The vacancy–Al complex (VO–AlZr) in baddeleyite (zirconia) (charge +2, spin 1/2, on the O site with 3 Zr at a mean 2.09 Å, about C1 symmetry, nucleus: O with 3 Zr at 2.02 to 2.23 Å, 2.58 Å from the atom with the most spin) was studied in hybrid DFT (HSE06), where its l = 1 component of the spin population in the atom's PAW sphere equals 0.047 electrons.
The Ge–C complex (GeAl–CO) in α-alumina in No. 167 (charge 0, spin 1/2, about C1 symmetry, nucleus: O with 1 Ge at 1.89 Å and 3 Al at 1.89 to 1.97 Å, 2.92 Å from the atom with the most spin) was studied in hybrid DFT (HSE06), where its l = 1 component of the spin population in the atom's PAW sphere equals 0.013 electrons.
Mn on Hf's site in HfZrO4 in Pc (polar orthorhombic phase, Hf and Zr in alternate (001) planes, charge -2, spin 5/2, about C1 symmetry, nucleus: O with 2 Zr at 2.07 to 2.20 Å, 1 Hf at 2.15 Å and 1 Mn at 2.34 Å, 2.34 Å from the atom with the most spin) was studied in hybrid DFT (HSE06), where its l = 1 component of the spin population in the atom's PAW sphere equals 0.015 electrons.
The Mg–Li complex (MgGa–LiGa) in wurtzite gallium nitride in No. 186 (charge -1, spin 1, about Cs symmetry, nucleus: N with 3 Ga at 1.96 Å and 1 Li at 2.27 Å, 3.55 Å from the atom with the most spin) was studied in hybrid DFT (HSE06), where its l = 1 component of the spin population in the atom's PAW sphere equals 0.509 electrons.
Within hybrid DFT (HSE06), the Cu–Sr complex (Cu<sub>i</sub>–Sr<sub>Hf</sub>) in monoclinic hafnium oxide in No. 14 (charge 0, spin 1/2, about C1 symmetry, nucleus: O with 1 Cu at 1.90 Å, 2 Hf at 2.11 to 2.12 Å and 1 Sr at 2.42 Å, 1.9 Å from the atom with the most spin) is found to have a l = 1 component of the spin population in the atom's PAW sphere of 0.077 electrons.
Within hybrid DFT (HSE06), a K interstitial defect (K<sub>i</sub>) in alpha-quartz silica (charge 0, spin 1/2, about C1 symmetry, nucleus: O with 2 Si at 1.58 to 1.68 Å, 1.68 Å from the atom with the most spin) (remark: this charge is never the stable one) is found to have a l = 1 component of the spin population in the atom's PAW sphere of 0.063 electrons.
Within hybrid DFT (HSE06), the vacancy–Ge complex (VN–GeAl) in wurtzite aluminum nitride (charge -3, spin 1/2, about Cs symmetry, nucleus: N with 4 Al at 1.80 to 2.14 Å, 3.0 Å from the atom with the most spin) is found to have a l = 1 component of the spin population in the atom's PAW sphere of 0.013 electrons.